compound	case	theory	remark	log10 of the net rate per site in s⁻¹, ignoring competing reactions (150 °C)	log10 of the net rate per site in s⁻¹, ignoring competing reactions (250 °C)	log10 of the net rate per site in s⁻¹, ignoring competing reactions (350 °C)
amorphous SiO2 with 4.1 OH per nm²	reaction O-H* + RuCp2 → O-Ru(C5H5)* + CpH (RuCp2 = bis(cyclopentadienyl)ruthenium) at a full inhibitor layer of acetic acid (bound by AcOH + OH* → C2H3O2* + H2O; 3.4 per nm²), 1.45 nm² cell, gas at 10 Pa	transition-state theory on ωB97M-V//r²SCAN+rVV10	not checked against measurements; an unconfirmed saddle; one patch of a glass that a learned potential made; the separated products may be too high; the slab has a lower form; with estimated vibrations	-34.3	-27.9	-23.5